Computed values

dissociative electron attachment to gas-phase IrO2(OH)2 forming OH⁻ and IrO2(OH); B2GP-PLYP-D3(BJ)//ωB97X-D3(BJ) (remark: not checked against measurements); thermochemical threshold energy at 0 K -0.38 eV
gas-phase dissociative ionization e⁻ + OSiMe3 → Si(O)Me2⁺ + CH3 + 2 e⁻, parent molecule: trimethylsiloxyl radical; PBE0-D3(BJ)//ωB97X-D3(BJ) (remark: not checked against measurements); thermochemical threshold energy at 0 K 10.46 eV
BO⁺ + OH + 2e⁻ channel in electron ionization of gas-phase BO(OH); r²SCAN-D4//ωB97X-D3(BJ) (remark: not checked against measurements); thermochemical threshold energy at 0 K 19.20 eV
the gas-phase dissociative ionization e⁻ + SiF3(NEt2) → SiF3 + NEt2⁺ (rearranged) + 2 e⁻; B2GP-PLYP-D3(BJ)//ωB97X-D3(BJ) (remark: not checked against measurements); thermochemical threshold energy at 0 K 9.56 eV